Relaxed structures from a DFT study of the etch step (*Ge)Ge(OH)3 + HCl(g) → *GeH + GeCl(OH)3(g) (HCl breaking the last Ge-Ge back bond) on Ge(111), with one H on each top Ge atom

They can include metastable forms, forms that only their symmetry keeps from distorting, and reference structures, such as a clean host or a free molecule. Many lattices were held, and may come from another functional. Learned potentials proposed many of the starting structures, and made any amorphous part.

A slab (1 Cl, 55 Ge, 21 H and 3 O atoms), relaxed in r2SCAN+rVV10 with the first 27 atoms held:
80
Lattice="11.9997 0 0 -5.9999 10.3921 0 0 0 27.5" pbc="T T F"
H 0 0 6
H 4 0 6
H 8 0 6
H -2 3.464 6
H 2 3.464 6
H 6 3.464 6
H -4 6.928 6
H 0 6.928 6
H 4 6.928 6
Ge 0 0 7.541
Ge 4 0 7.541
Ge 8 0 7.541
Ge -2 3.464 7.541
Ge 2 3.464 7.541
Ge 6 3.464 7.541
Ge -4 6.928 7.541
Ge 0 6.928 7.541
Ge 4 6.928 7.541
Ge 0 2.309 8.358
Ge 4 2.309 8.358
Ge 8 2.309 8.358
Ge -2 5.773 8.358
Ge 2 5.773 8.358
Ge 6 5.773 8.358
Ge -4 9.237 8.358
Ge 0 9.237 8.358
Ge 4 9.237 8.358
Ge 0.001 2.312 10.798
Ge 4 2.307 10.793
Ge 8.001 2.308 10.794
Ge -1.996 5.773 10.798
Ge 1.996 5.772 10.798
Ge 6.004 5.774 10.797
Ge -3.995 9.241 10.793
Ge -0.002 9.24 10.791
Ge 4.003 9.239 10.796
Ge 2.001 1.155 11.615
Ge 6.002 1.154 11.612
Ge 10.002 1.155 11.616
Ge 0.001 4.618 11.632
Ge 4.002 4.616 11.606
Ge 8.004 4.616 11.613
Ge -1.997 8.083 11.612
Ge 1.999 8.085 11.603
Ge 6.009 8.085 11.611
Ge 1.983 8.098 14.045
Ge 6.001 1.15 14.054
Ge 2.003 1.154 14.058
Ge 10.002 1.152 14.059
Ge 0.003 4.617 14.08
Ge 4.002 4.591 14.05
Ge 8.006 4.616 14.055
Ge -1.994 8.085 14.054
Ge 6.037 8.094 14.058
Ge 4.007 6.929 14.749
Ge 6.012 3.458 14.846
Ge 0.003 0.007 14.857
Ge 8.003 0.006 14.858
Ge 2.001 3.457 14.863
Ge 10.001 3.459 14.855
Ge -3.978 6.917 14.854
Ge 0.002 6.929 14.854
Ge -1.998 10.391 14.851
H 0.006 0.009 16.403
H 2.023 3.447 16.408
H 6.003 3.452 16.395
H 9.991 3.456 16.404
H -3.951 6.914 16.397
H 0.008 6.951 16.403
H -1.992 10.387 16.4
H 2 10.384 16.404
Ge 3.976 6.952 17.162
O 5.549 6.243 17.78
O 2.708 5.922 17.861
O 3.782 8.516 17.975
H 4.637 8.896 18.228
H 6.452 7.413 18.343
H 5.374 5.564 18.445
H 2.262 6.396 18.575
Cl 7.04 8.565 18.729

A slab (1 Cl, 55 Ge, 21 H and 3 O atoms), relaxed in r2SCAN+rVV10 with the first 27 atoms held:
80
Lattice="11.9997 0 0 -5.9999 10.3921 0 0 0 27.5" pbc="T T F"
H 0 0 6
H 4 0 6
H 8 0 6
H -2 3.464 6
H 2 3.464 6
H 6 3.464 6
H -4 6.928 6
H 0 6.928 6
H 4 6.928 6
Ge 0 0 7.541
Ge 4 0 7.541
Ge 8 0 7.541
Ge -2 3.464 7.541
Ge 2 3.464 7.541
Ge 6 3.464 7.541
Ge -4 6.928 7.541
Ge 0 6.928 7.541
Ge 4 6.928 7.541
Ge 0 2.309 8.358
Ge 4 2.309 8.358
Ge 8 2.309 8.358
Ge -2 5.773 8.358
Ge 2 5.773 8.358
Ge 6 5.773 8.358
Ge -4 9.237 8.358
Ge 0 9.237 8.358
Ge 4 9.237 8.358
Ge -0.002 2.317 10.796
Ge 4 2.313 10.796
Ge 7.998 2.309 10.792
Ge -1.996 5.769 10.798
Ge 1.995 5.773 10.806
Ge 5.997 5.767 10.797
Ge -3.999 9.236 10.783
Ge 0 9.238 10.796
Ge 3.993 9.237 10.795
Ge 1.999 1.151 11.592
Ge 6 1.155 11.611
Ge 10.001 1.155 11.605
Ge 0.001 4.619 11.646
Ge 3.996 4.619 11.633
Ge 8.002 4.616 11.612
Ge -2.001 8.081 11.6
Ge 1.998 8.082 11.633
Ge 6.002 8.083 11.59
Ge 2.004 1.138 14.025
Ge 10.001 1.158 14.046
Ge -1.998 8.082 14.035
Ge 6.009 8.083 14.022
Ge 5.997 1.157 14.055
Ge -0.001 4.625 14.102
Ge 4.003 4.614 14.087
Ge 8.002 4.616 14.056
Ge 1.992 8.084 14.084
Ge 8.003 0.012 14.841
Ge 2.001 3.433 14.834
Ge -3.997 6.929 14.825
Ge 4.019 6.939 14.817
Ge -5.998 10.387 14.819
Ge -1.999 10.385 14.832
Ge 6.009 3.462 14.857
Ge 9.997 3.458 14.859
Ge -0.014 6.94 14.87
H 8.012 0.038 16.392
H 2.02 3.279 16.381
H 9.976 3.431 16.409
H 6.017 3.46 16.407
H -4.002 6.939 16.375
H -0.086 6.994 16.409
H 4.124 6.986 16.356
H -5.987 10.379 16.372
H -2.009 10.385 16.382
O 1.926 5.654 17.502
H 2.994 8.542 17.481
H 2.083 4.716 17.672
O 2.39 8.359 18.213
Ge 2.532 6.705 18.764
Cl 4.565 6.21 19.242
O 1.522 6.515 20.177
H 1.881 6.979 20.941

A slab (1 Cl, 55 Ge, 21 H and 3 O atoms), relaxed in r2SCAN+rVV10 with the first 27 atoms held:
80
Lattice="11.9997 0 0 -5.9999 10.3921 0 0 0 27.5" pbc="T T F"
H 0 0 6
H 4 0 6
H 8 0 6
H -2 3.464 6
H 2 3.464 6
H 6 3.464 6
H -4 6.928 6
H 0 6.928 6
H 4 6.928 6
Ge 0 0 7.541
Ge 4 0 7.541
Ge 8 0 7.541
Ge -2 3.464 7.541
Ge 2 3.464 7.541
Ge 6 3.464 7.541
Ge -4 6.928 7.541
Ge 0 6.928 7.541
Ge 4 6.928 7.541
Ge 0 2.309 8.358
Ge 4 2.309 8.358
Ge 8 2.309 8.358
Ge -2 5.773 8.358
Ge 2 5.773 8.358
Ge 6 5.773 8.358
Ge -4 9.237 8.358
Ge 0 9.237 8.358
Ge 4 9.237 8.358
Ge 0 2.313 10.797
Ge 3.999 2.305 10.792
Ge 7.998 2.308 10.793
Ge -1.999 5.772 10.796
Ge 1.997 5.773 10.796
Ge 6.002 5.774 10.796
Ge -3.996 9.242 10.793
Ge -0.003 9.241 10.791
Ge 4.003 9.24 10.796
Ge 1.999 1.157 11.616
Ge 6 1.155 11.614
Ge 10 1.156 11.615
Ge 0.001 4.62 11.625
Ge 4 4.614 11.605
Ge 8.001 4.616 11.612
Ge -1.997 8.082 11.612
Ge 1.998 8.085 11.603
Ge 6.008 8.085 11.612
Ge 3.998 4.593 14.049
Ge 1.981 8.098 14.046
Ge 2.002 1.159 14.058
Ge 5.996 1.153 14.057
Ge 9.996 1.153 14.058
Ge -0.001 4.618 14.071
Ge 8 4.616 14.055
Ge -1.996 8.086 14.054
Ge 6.037 8.098 14.059
Ge 4.008 6.931 14.747
Ge 0 0.014 14.851
Ge 3.997 0 14.851
Ge 7.999 0.006 14.856
Ge 1.995 3.462 14.86
Ge 6.006 3.46 14.851
Ge 9.997 3.461 14.85
Ge -3.979 6.917 14.854
Ge -0.001 6.927 14.856
H 0.004 0.017 16.398
H 2.015 3.45 16.406
H 6.001 3.452 16.401
H 9.994 3.456 16.4
H -3.954 6.909 16.397
H 0.003 6.945 16.404
H -1.998 10.386 16.4
H 1.994 10.388 16.402
Ge 3.962 6.961 17.16
O 5.517 6.246 17.812
O 2.674 5.951 17.851
O 3.768 8.538 17.951
H 4.622 8.912 18.216
H 6.433 7.42 18.363
H 5.32 5.59 18.495
H 2.215 6.438 18.547
Cl 7.027 8.572 18.735

A slab (1 Cl, 55 Ge, 21 H and 3 O atoms), relaxed in r2SCAN+rVV10 with the first 27 atoms held:
80
Lattice="11.9997 0 0 -5.9999 10.3921 0 0 0 27.5" pbc="T T F"
H 0 0 6
H 4 0 6
H 8 0 6
H -2 3.464 6
H 2 3.464 6
H 6 3.464 6
H -4 6.928 6
H 0 6.928 6
H 4 6.928 6
Ge 0 0 7.541
Ge 4 0 7.541
Ge 8 0 7.541
Ge -2 3.464 7.541
Ge 2 3.464 7.541
Ge 6 3.464 7.541
Ge -4 6.928 7.541
Ge 0 6.928 7.541
Ge 4 6.928 7.541
Ge 0 2.309 8.358
Ge 4 2.309 8.358
Ge 8 2.309 8.358
Ge -2 5.773 8.358
Ge 2 5.773 8.358
Ge 6 5.773 8.358
Ge -4 9.237 8.358
Ge 0 9.237 8.358
Ge 4 9.237 8.358
Ge 0.007 2.307 10.795
Ge 4.001 2.309 10.795
Ge 8 2.307 10.787
Ge -2 5.775 10.796
Ge 2.003 5.77 10.795
Ge 6.002 5.776 10.796
Ge -3.993 9.243 10.798
Ge -0.008 9.234 10.793
Ge 4.005 9.238 10.794
Ge 2.007 1.157 11.631
Ge 6.003 1.15 11.605
Ge 10.001 1.155 11.601
Ge 0.002 4.617 11.608
Ge 4.006 4.616 11.616
Ge 8.001 4.614 11.604
Ge -2.001 8.08 11.634
Ge 1.999 8.082 11.596
Ge 6.009 8.087 11.616
Ge 5.999 1.151 14.042
Ge 10.002 1.157 14.038
Ge 0.003 4.609 14.05
Ge 7.998 4.613 14.041
Ge 1.994 8.096 14.037
Ge 2.009 1.156 14.078
Ge 4.014 4.593 14.064
Ge -2.011 8.087 14.085
Ge 6.034 8.104 14.064
Ge 8.006 0.008 14.836
Ge 9.998 3.462 14.831
Ge 0.003 6.921 14.825
Ge 4.012 6.931 14.764
Ge -0.004 0.021 14.852
Ge 4.012 0.005 14.867
Ge 6.02 3.449 14.855
Ge 2.002 3.467 14.86
Ge 8.003 6.902 14.864
H 4.053 0.024 16.412
H 11.959 0.053 16.394
H 6.037 3.429 16.398
H 2 3.484 16.408
H 10 3.457 16.381
H 0.016 6.907 16.383
H 7.989 6.851 16.406
H 2.015 10.383 16.386
Ge 3.968 6.955 17.184
H 1.66 7.124 17.544
O 4.55 5.374 17.741
O 2.456 7.417 18.004
O 5.038 8.166 17.99
H 6.646 8.632 18.119
Cl -4.13 9.112 18.27
H 4.491 8.844 18.407
H 4.604 5.331 18.704

A slab (1 Cl, 55 Ge, 21 H and 3 O atoms), relaxed in r2SCAN+rVV10 with the first 27 atoms held:
80
Lattice="11.9997 0 0 -5.9999 10.3921 0 0 0 27.5" pbc="T T F"
H 0 0 6
H 4 0 6
H 8 0 6
H -2 3.464 6
H 2 3.464 6
H 6 3.464 6
H -4 6.928 6
H 0 6.928 6
H 4 6.928 6
Ge 0 0 7.541
Ge 4 0 7.541
Ge 8 0 7.541
Ge -2 3.464 7.541
Ge 2 3.464 7.541
Ge 6 3.464 7.541
Ge -4 6.928 7.541
Ge 0 6.928 7.541
Ge 4 6.928 7.541
Ge 0 2.309 8.358
Ge 4 2.309 8.358
Ge 8 2.309 8.358
Ge -2 5.773 8.358
Ge 2 5.773 8.358
Ge 6 5.773 8.358
Ge -4 9.237 8.358
Ge 0 9.237 8.358
Ge 4 9.237 8.358
Ge 0.005 2.31 10.798
Ge 3.996 2.31 10.795
Ge 8.002 2.308 10.789
Ge -1.993 5.774 10.796
Ge 1.998 5.772 10.796
Ge 6.001 5.774 10.795
Ge -3.991 9.24 10.794
Ge -0.003 9.241 10.793
Ge 4.005 9.238 10.795
Ge 2.002 1.152 11.626
Ge 6 1.159 11.609
Ge 10.002 1.155 11.61
Ge 0.004 4.617 11.627
Ge 4.001 4.618 11.613
Ge 8.005 4.614 11.598
Ge -1.995 8.082 11.622
Ge 2 8.084 11.599
Ge 6.011 8.085 11.609
Ge 8.011 4.615 14.034
Ge 1.991 8.082 14.042
Ge 2 1.152 14.07
Ge 5.99 1.154 14.052
Ge 10.011 1.152 14.051
Ge 0.007 4.612 14.073
Ge 3.995 4.597 14.061
Ge -1.988 8.085 14.067
Ge 6.037 8.097 14.053
Ge 8.001 0.005 14.819
Ge 6.016 3.467 14.836
Ge 10 3.459 14.844
Ge -3.978 6.909 14.839
Ge 4.02 6.932 14.771
Ge -0.001 0.003 14.868
Ge 4 -0.001 14.861
Ge 1.999 3.454 14.871
Ge 0.007 6.92 14.856
H 4.031 0.008 16.407
H 7.979 0.014 16.376
H 11.969 0.005 16.41
H 2.009 3.44 16.414
H 6.023 3.48 16.39
H 9.984 3.455 16.393
H -3.957 6.855 16.381
H 0.027 6.939 16.405
Ge 4.031 7.028 17.188
H 2.901 9.03 17.502
O 3 5.707 17.79
H 6.031 5.975 17.826
O 5.644 6.846 17.97
O 3.611 8.564 17.959
H 6.802 8.081 18.207
Cl -4.238 8.976 18.355
H 2.83 5.794 18.737

A slab (1 Cl, 55 Ge, 21 H and 3 O atoms), relaxed in r2SCAN+rVV10 with the first 27 atoms held:
80
Lattice="11.9997 0 0 -5.9999 10.3921 0 0 0 27.5" pbc="T T F"
H 0 0 6
H 4 0 6
H 8 0 6
H -2 3.464 6
H 2 3.464 6
H 6 3.464 6
H -4 6.928 6
H 0 6.928 6
H 4 6.928 6
Ge 0 0 7.541
Ge 4 0 7.541
Ge 8 0 7.541
Ge -2 3.464 7.541
Ge 2 3.464 7.541
Ge 6 3.464 7.541
Ge -4 6.928 7.541
Ge 0 6.928 7.541
Ge 4 6.928 7.541
Ge 0 2.309 8.358
Ge 4 2.309 8.358
Ge 8 2.309 8.358
Ge -2 5.773 8.358
Ge 2 5.773 8.358
Ge 6 5.773 8.358
Ge -4 9.237 8.358
Ge 0 9.237 8.358
Ge 4 9.237 8.358
Ge -0.002 2.311 10.798
Ge 3.998 2.304 10.792
Ge 7.998 2.302 10.794
Ge -1.995 5.772 10.795
Ge 1.993 5.773 10.796
Ge 6.002 5.773 10.794
Ge -3.996 9.239 10.79
Ge -0.004 9.241 10.793
Ge 4.002 9.238 10.796
Ge 1.999 1.153 11.614
Ge 5.998 1.155 11.622
Ge 10 1.152 11.622
Ge 0.001 4.617 11.631
Ge 3.999 4.615 11.596
Ge 8.004 4.612 11.6
Ge -1.998 8.082 11.611
Ge 1.997 8.085 11.605
Ge 6.007 8.083 11.607
Ge 3.992 4.595 14.037
Ge 8.01 4.616 14.037
Ge 1.98 8.093 14.048
Ge 5.998 1.142 14.069
Ge 10.001 1.15 14.066
Ge 2.001 1.153 14.056
Ge 0.004 4.618 14.078
Ge -1.993 8.083 14.052
Ge 6.028 8.093 14.052
Ge 6.008 3.466 14.823
Ge -3.983 6.915 14.839
Ge 4.006 6.926 14.752
Ge 0.003 0.005 14.859
Ge 8.005 0 14.862
Ge 2 3.455 14.862
Ge 10.001 3.459 14.85
Ge -0.002 6.926 14.864
Ge -2.005 10.386 14.855
H 0.014 0.005 16.404
H 2.03 3.443 16.407
H 6.004 3.495 16.382
H 9.984 3.464 16.399
H -3.965 6.89 16.385
H -0.006 6.95 16.408
H -2.005 10.378 16.403
H 1.998 10.377 16.408
Ge 3.968 6.949 17.164
H 5.795 5.457 17.54
O 2.555 6.022 17.698
O 5.451 6.253 17.965
O 3.852 8.522 17.961
H 4.725 8.863 18.209
H 6.489 7.411 18.405
H 2.354 6.203 18.625
Cl -4.888 8.552 18.728

A free molecule (1 Cl, 1 Ge, 3 H and 3 O atoms), relaxed in r2SCAN+rVV10:
8
pbc="F F F"
Ge 0.038 0.021 -0.027
O 0.295 -0.568 1.599
H 0.535 0.135 2.212
O -1.349 1.084 -0.031
H -1.44 1.566 -0.861
O -0.297 -1.351 -1.057
H 0.446 -1.962 -1.106
Cl 1.771 1.075 -0.728
